Simulation summary

[MS-B86bl] CaHgPH (R-3m): electron effective mass = 0.08 electron masses
[GLLB-SC] MgPb4SSe4 (I4/m), under biaxial strain of -1% in the (001) plane: electron effective mass = 0.23 electron masses
[r2SCAN] Hf2ZrGeO8 (C2/m): electron effective mass = 0.65 electron masses
[r2SCAN+D3(BJ)] HgS (Pnma): electron effective mass = 0.35 electron masses; vs measured: HgS (zinc blende, F-43m): electron mass = 0.05 m_e
[LDA] Ba4Ca2SnGeTe8 (C2/m), under +3% shear between [001] and [010] (remark: doubtful): electron effective mass = 0.26 electron masses
[BEEF-vdW] ScSn2TaO6 (Fm-3m): electron effective mass = 0.28 electron masses
[PBEsol] BaBi2HfO6 (R3): electron effective mass = 0.86 electron masses
[r2SCAN+D3(BJ)] C4H7N3S2 (P2_1/c) (remark: doubtful: the cells may differ in a second way, such as a distortion that only some of them made, so their differences needn't come from the stated change): electron effective mass = 0.78 electron masses
[LDA] Ga2AlAs3 (Cm): electron effective mass = 0.04 electron masses
[r2SCAN+D3(BJ)] C2H2N6O4 (P2_1/c) (remark: doubtful): electron effective mass = 8.78 electron masses
[r2SCAN] B5AlN4P2 (R3), +1% (0001) biaxial strain, out-of-plane dimension fixed: electron effective mass = 0.71 electron masses
[HSE06] Rb2Ag2HfS4 (C222): electron effective mass = 0.37 electron masses
[HSE06] Mg4Zn2S3Te3 (P3m1), at 3 GPa: electron effective mass = 0.24 electron masses
[r2SCAN+rVV10] CaSc2Te4 (I422): electron effective mass = 1.04 electron masses
[PBEsol+D3] SrZnSi2O6 (R-3), lattice fixed to that of SrZnC2O6: electron effective mass = 0.40 electron masses
[r2SCAN] YScGa2N4 (R3m): electron effective mass = 0.34 electron masses
[r2SCAN] Ca2LuAgTe4 (P2/m): electron effective mass = 0.37 electron masses
[r2SCAN+D3(BJ)] YSeF (C2/m): electron effective mass = 0.70 electron masses
[MS0] SiGeC2 (P3m1), P = 2 GPa: electron effective mass = 0.39 electron masses
[HSE06] RbTaCl6 (C2/m) (remark: doubtful): electron effective mass = 2.12 electron masses
[r2SCAN] MgZn4S4Te (Imm2): electron effective mass = 0.20 electron masses
[HSE06] CsAsCl6 (F-43m): electron effective mass = 0.89 electron masses
[HSE06] vacancy-ordered double perovskite Rb2SeBr6, -1.2% [111] uniaxial strain (remark: doubtful): electron effective mass = 0.41 electron masses
[rVV10] C4H6N2S2Pb (Pmmn) (remark: doubtful): electron effective mass = 0.65 electron masses